Compound; Functional; Incompressibility [GPa]
melilite-type Sr2MgGe2O7; r²SCAN; 84